| Compound | Functional | Remark | log10 of the rate constant of the forward reaction in s⁻¹ at 200 °C | log10 of the rate constant of the forward reaction in s⁻¹ at 300 °C | log10 of the rate constant of the forward reaction in s⁻¹ at 400 °C | log10 of the backward rate constant in site⁻¹ s⁻¹ at 300 °C and unit coverages |
|---|---|---|---|---|---|---|
| the reaction Ta(CH3O)N* → TaN* + CH3O* on N-terminated ε-TaN(10-11) | harmonic transition-state theory on optB88-vdW//rev-vdW-DF2 | the same calculation in rev-vdW-DF2 missed its lab check on barriers | -1.3 | 1.0 | 2.6 | 2.7 |